According to r2SCAN+rVV10, the etch step (*Ge)(*GeH)(*Si)SiH + F2(g) → (*Ge)(*GeH)SiHF + *SiF (F2 breaking the Si-Si back bond) on Si0.5Ge0.5(100)-(2×1):H (one H per dimer atom) (reacting Si initially bonded to H (1.49 Å), Si (2.36 Å), Ge (2.40 Å) and Ge (2.45 Å), breaking the 2.36 Å bond, cell area 1.22 nm²) (remark: one random arrangement of the alloy) has a change in zero-point energy from the separated reactants to the product of 0.08 eV. According to r2SCAN+rVV10, the etch step *NH + HF(g) → F (held as an anion, near the surface but with no covalent bond to it) + *NH-H (HF splitting its H-F bond) on (10-10)-oriented AlN with one Al–NH2 bond per surface Al and one N–H bond per surface N (simulation cell of 0.93 nm²) (remark: other bonds change too) has a change in zero-point energy from the separated reactants to the product of 0.09 eV.